Within MS-PBEl, C12H24As2Te2 (P-1, triclinic) (remark: doubtful: it includes the strain energy of another functional's geometry) is found to have an E_form of -0.03 eV/atom.

Mg2Al2O5 (magnesium aluminum oxide) (P63/mmc, hexagonal) was studied in DFT (r2SCAN), where its E_form equals -3.09 eV/atom.

Within WC, Lu2ScAlO6 (C2/m) is found to have an E_form of -3.52 eV/atom.

Ni5Si (nickel silicide) (P-62m, hexagonal) was studied in DFT (r2SCAN) (remark: doubtful: it includes the strain energy of another functional's geometry), where its E_form equals -0.23 eV/atom.

Sc4GeSe3 (P2/c, monoclinic) was studied in PET-OMAD-S (machine-learned potential), where its E_form equals -1.56 eV/atom.

Within DFT (PBEsol), AgCu2PSe4 (I-42m, tetragonal) is found to have an E_form of -0.12 eV/atom.

HfVSi (P4/nmm) was studied in DFT (r2SCAN), where its E_form equals -0.78 eV/atom.

Within DFT (LDA), Zn2Ge3O8 (C2/m, monoclinic) is found to have an E_form of -1.99 eV/atom.

Within DFT (r2SCAN), PbHfS3 (lead hafnium sulfide) (R-3, rhombohedral) is found to have an E_form of -1.34 eV/atom.

Pd7AlGe2 (palladium aluminum germanide) (I4/mmm, tetragonal) was studied in r²SCAN+rVV10 (remark: doubtful: it includes the strain energy of another functional's geometry), where its E_form equals -0.56 eV/atom.

Within rev-vdW-DF2, CaCu2O3 (calcium copper oxide) (Cmmm, orthorhombic) (remark: doubtful: it includes the strain energy of another functional's geometry) is found to have an E_form of -1.53 eV/atom.

Within DFT (r2SCAN), TaNb2Si6 (tantalum niobium silicide) (I212121, orthorhombic) (I212121-ordered, unlike-pair fraction 67%) is found to have an E_form of -0.51 eV/atom.

Within SevenNet-l3i5 (machine-learned potential), NaSnTe2 (sodium tin telluride) (I4/mcm, tetragonal) is found to have an E_form of -0.47 eV/atom.

Within DFT (PBEsol), Ba10N4SeS3 (P1, triclinic) is found to have an E_form of -1.17 eV/atom.

Sn3Ge (tin germanide) (I-42d, tetragonal) was studied in hybrid DFT (HSE06), where its E_form equals 0.18 eV/atom.

ZrTaSiSn (P3m1, trigonal) was studied in DFT (PBEsol), where its E_form equals -0.36 eV/atom.

SnGe3S4 (R-3m) was studied in DFT (PBEsol), where its E_form equals -0.31 eV/atom.

YScAl2N4 (yttrium scandium aluminum nitride) (I-4m2, tetragonal) was studied in optB86b-vdW (remark: doubtful: it includes the strain energy of another functional's geometry), where its E_form equals -1.52 eV/atom.

UZn2Ge2 (uranium zinc germanide) (I4/mmm, tetragonal) was studied in DFT (PBEsol), where its E_form equals -0.07 eV/atom.

Mo4IrRhCu2 (P4/mmm) was studied in DFT (LDA), where its E_form equals 0.06 eV/atom.

Within hybrid DFT (HSE06), intermetallic Pt5CuAl4 (P4/mmm, tetragonal) is found to have an E_form of -1.00 eV/atom.

Within DFT (r2SCAN), Ni4InSn2Sb (nickel indium tin antimonide) (Pmm2, orthorhombic) is found to have an E_form of -0.09 eV/atom.

Within r²SCAN+rVV10, Pb3Nb2TiO9 (lead niobium titanium oxide) (P-3m1, trigonal) is found to have an E_form of -2.36 eV/atom.

Ba2WTiO6 (barium tungsten titanium oxide) (Fm-3m, cubic) was studied in DFT (r2SCAN), where its E_form equals -3.03 eV/atom.